DFT results

TiCu2Ga (space group F-43m) by HISS → average volume per atom 13.5 Å3/atom